Calculated properties

Q: What does HSE give for Be on Zr's site in monoclinic ZrO2 (P21/c) (charge -1, spin 1/2, about C1 symmetry, nucleus: Zr with 7 O at 2.03 to 2.29 Å, 4.25 Å from the atom with the most spin) (remark: this charge is never the stable one; the isotropic part lacks core polarization)?
A: The ⁹¹Zr dipolar hyperfine term T (A∥ = a_iso + 2T) is -5.47 MHz.